Zr6SnN in R-3 was studied in r2SCAN, where its electric field gradient V$_{zz}$ at Zr equals -6.32 ×10²¹ V/m², its quadrupole asymmetry parameter for zirconium equals 0.88, its Zr NQCC (absolute value) equals 26.9 MHz, its highest Zr NQR frequency equals 7.25 MHz, its electric field gradient V$_{zz}$ at Sn equals 6.03 ×10²¹ V/m² and its quadrupole asymmetry parameter for tin equals 0.00.
Within r2SCAN, TaRhIrGa intermetallic in #119 is found to have a mean atoms-in-molecules (AIM) charge on Ta of 1.56 e, a mean atoms-in-molecules (AIM) charge on Rh of -0.71 e, a mean atoms-in-molecules (AIM) charge on Ir of -1.25 e and a mean atoms-in-molecules (AIM) charge on Ga of 0.39 e.
CsNa$_2$TlI$_4$ (cesium sodium thallium iodide) in #10 was studied in r2SCAN+rVV10, where its energy offset between the first and second valence bands equals 0.37 eV.
Within r2SCAN, FeAu$_2$ intermetallic in #139 is found to have a bulk modulus K of 148 GPa.
Ba$_5$Bi$_2$O$_{10}$ (barium bismuth oxide) in #9 was studied in r2SCAN + SOC, where its r²SCAN energy gap with spin-orbit interaction equals 1.89 eV.
Within r2SCAN, ordered Hf$_{0.5}$Ti$_{1.5}$Ru in #123 is found to have a nearest-neighbour Ti–Ru distance of 2.65 Å and a nearest-neighbour Hf–Ti distance of 2.97 Å.
NaMn$_3$Cl$_8$ (sodium manganese chloride) in #12 was studied in HSE06, where its computed band gap equals 0.85 eV.
Ni$_7$Pt intermetallic in #225 was studied in r2SCAN, where its C$_{abs}$/V of a small sphere in water (400–700 nm) equals 13 μm²/μm³ and its C$_{abs}$/V of a small sphere in water (700–1350 nm) equals 3.5 μm²/μm³.
Within r2SCAN, the 119Sn Mössbauer parameters of ScNbNi$_2$Sn$_2$ intermetallic in #31 is found to have an average Mössbauer isomer shift (IS) referenced to CaSnO$_3$ or SnO$_2$ of 1.53 mm/s.
Within r2SCAN+rVV10, UK$_2$O$_2$I$_4$ in #12 is found to have a m$_e$* (DOS) of 28 m_0, a 300 K effective density of conduction-band states N$_C$ of 3.7e+21 per cm³, a gap to the next-higher conduction band of 0.00 eV, a valence-band hole effective mass of 1.4 m_0, a hole DOS effective mass of 2.9 m_0 and an effective valence band density of states (300 K) of 1.2e+20 per cm³.
CdGaWO$_5$ (cadmium gallium tungsten oxide) in #15 was studied in r2SCAN+U, where its E$_{hull}$ equals 69 meV/atom and its ρ$_{calc}$ equals 6.95 g/cm^3.
Within r2SCAN, EuBiO2I in P21/m is found to have an E$_f$ of -1.97 eV per atom.
Within r2SCAN+rVV10, AsTe$_2$ in #12 is found to have an As 4s PDOS per atom integrated over occupied states of 1.9, an As 4s-band center vs. E$_F$ (occupied states) of -10.73 eV, an As 4p PDOS per atom integrated over occupied states of 3.1, an As 4p-band center vs. E$_F$ (occupied states) of -3.99 eV, a Te 5s PDOS per atom integrated over occupied states of 1.9 and a Te 5s-band center vs. E$_F$ (occupied states) of -11.18 eV.
Y2Ni2Cu in C2/c was studied in r2SCAN, where its unscreened intraband plasma energy equals 2.91 eV, its smallest eigenvalue of the unscreened plasma frequency tensor equals 2.44 eV, its lowest bulk plasmon energy equals 13.00 eV, its plasmonic figure of merit −ε′/ε″ at 633 nm equals 0.13, its fraction of incident sunlight absorbed by an opaque specimen equals 39 % and its visible light transmission (VLT) through a 10 nm film equals 23 %.
RbP$_2$Po in #11 was studied in r2SCAN+rVV10, where its E$_{hull}$ equals 7 meV/atom, its energy of cohesion equals 3.06 eV per atom, its ρ$_{calc}$ equals 4.76 g/cm^3 and its energy of formation including the spin-orbit interaction equals -0.449 eV per atom.
Within r2SCAN, YZr$_2$As$_3$ (yttrium zirconium arsenide) in #71 is found to have an average interband contribution to Im(ε) in the 800–2500 nm range of 14.
Within r2SCAN, LaScRu in P4/nmm is found to have a nearest-neighbour La–Ru distance of 2.43 Å and a nearest-neighbour Sc–Ru distance of 2.79 Å.
Within r2SCAN, hexagonal Mn$_5$Si$_3$ in #193 is found to have a shear modulus G of 87.7 GPa, a Young modulus of 219 GPa, a Poisson coefficient of 0.25, a ρ$_{calc}$ of 5.89 g/cm^3, a bulk modulus of 147 GPa and a universal anisotropy factor A$_U$ of 0.48. Experimentally, Mn5Si3 (P63/mcm) has a density of 6.02 g/cm³ (hexagonal, theoretical density).
C$_{16}$H$_{11}$N$_4$O$_3$Re in #2 was studied in r2SCAN+rVV10, where its computed direct gap E$_g$^dir equals 1.95 eV and its computed band gap with SOC equals 1.94 eV.
BaMoF$_7$ (barium molybdenum fluoride) in #11 was studied in r2SCAN+U, where its Mo NQCC (absolute value) equals 11.1 MHz and its highest Mo NQR frequency equals 3.31 MHz.
Within r2SCAN, Ni$_2$Pt intermetallic in #62 is found to have an E$_f$ of -0.10 eV per atom.
BeP2 in C2/c was studied in r2SCAN, where its shear modulus G equals 77.6 GPa, its Young modulus equals 183 GPa, its Poisson coefficient equals 0.18, its ρ$_{calc}$ equals 2.49 g/cm^3, its bulk modulus equals 94.7 GPa and its universal anisotropy factor A$_U$ equals 0.21. As measured, BeP2 (phase not stated) has a density of 2.49 g/cm³.
Rb$_4$ZnSb$_2$ (rubidium zinc antimonide) in #166 was studied in r2SCAN+rVV10, where its Sb NQCC (absolute value) equals 140 MHz and its highest Sb NQR frequency equals 42.1 MHz.
CsNbF$_6$ (cesium niobium fluoride) in #148 was studied in r2SCAN, where its Cs 5p PDOS per atom integrated over occupied states equals 6.0, its occupied Cs 5p band center relative to the valence band maximum equals -3.03 eV, its Nb 4d PDOS per atom integrated over occupied states equals 2.2, its occupied Nb 4d band center relative to the valence band maximum equals -2.60 eV, its F 2p PDOS per atom integrated over occupied states equals 5.5 and its occupied F 2p band center relative to the valence band maximum equals -1.05 eV.